{"formula": "RbSrIrH6", "sg": "F-43m", "xc": "mBEEF", "ΔEf [eV per atom]": -0.55}
{"formula": "CsHF", "sg": "#12", "xc": "r²SCAN", "remark": "doubtful", "volume [Å³ per atom]": 23.6}
{"formula": "TiSn2S3Se3", "sg": "R3", "xc": "HISS", "calculated minimum direct band gap [eV]": 1.536}
{"formula": "Sn2CP4", "sg": "#41", "xc": "PET-OMat-S (machine-learned potential)", "volume [Å³ per atom]": 25.7}
{"formula": "Ta2Al", "sg": "P63/mmc", "xc": "SCAN+rVV10", "volume [Å³ per atom]": 16.6}
{"formula": "NaAlPb2O6", "sg": "R3", "xc": "MACE-MPA-0 (machine-learned potential)", "Hill-averaged shear modulus GH [GPa]": 56.41, "Hill-averaged Young's modulus [GPa]": 142.5, "stiffness matrix element C11 [GPa]": 189.5, "stiffness matrix element C12 [GPa]": 80.41, "stiffness matrix element C13 [GPa]": 50.45, "stiffness matrix element C33 [GPa]": 168.1}
{"formula": "CsIrTe2", "sg": "#166", "case": "+2.25% uniaxial strain along [0001], other dimensions held", "xc": "r²SCAN", "lowest optical-branch frequency at the BZ center (negative for an imaginary mode) [cm-1]": 45.27, "⟨ε∞⟩": 10.75, "polarization-averaged long-wavelength refractive index": 3.279}
{"formula": "ZrTi3Ag4In4", "sg": "#215", "xc": "GGA-PBEsol", "Hill-averaged shear modulus GH [GPa]": 36.35, "Hill-averaged Young's modulus [GPa]": 97.33, "highest Γ-point phonon frequency of the simulation cell [cm-1]": 218.1, "ZrAgIn–TiAgIn mixing energy (F-43m endmembers as reference) [meV per atom]": 7.404, "VRH Poisson's ratio": 0.339, "longitudinal acoustic velocity (polycrystalline average) [km/s]": 4.462}
{"formula": "Ni5Al3", "sg": "#65", "case": "+1% biaxial strain in the (100) plane", "xc": "PBEsol+DMFT", "largest long-lived d-shell local moment in the paramagnetic state [μB]": 0.061, "largest instantaneous d-shell moment m_inst [μB]": 0.994, "mass enhancement factor": 1.303}
{"formula": "ZrSi5N8", "sg": "#166", "case": "on the lattice of ZrGe5N8", "xc": "r²SCAN", "avg. NN distance rNN [Å]": 1.890, "mean distance between the Si site and its first-shell neighbors [Å]": 1.983}
{"formula": "Zr2VMo2", "sg": "#166", "case": "on the lattice of Ti2VMo2", "xc": "HISS", "lowest optical-branch frequency at the BZ center (negative for an imaginary mode) [cm-1]": 174.3}
{"formula": "TaNb3BiN3", "sg": "Cm", "xc": "r²SCAN", "volume [Å³ per atom]": 15.1}
{"formula": "CaTaNbO6", "sg": "#8", "xc": "G0W0+BSE", "ground-state direct-exciton binding energy [eV]": 1.168, "E_opt (first bright exciton) [eV]": 5.480, "RI at 589 nm (incl. excitons)": 2.000}
{"formula": "KNaOsO4", "sg": "#82", "xc": "r²SCAN", "ΔEf [eV per atom]": -1.45}
{"formula": "CaInP", "sg": "#156", "xc": "PET-OMAD-S (machine-learned potential)", "remark": "without LO-TO splitting", "maximum zone-center phonon frequency (no LO-TO splitting) [cm-1]": 253}
{"formula": "Rh5Zn", "sg": "#123", "case": "+2.4% biaxial strain in the (001) plane", "xc": "HSE", "volume [Å³ per atom]": 13.8}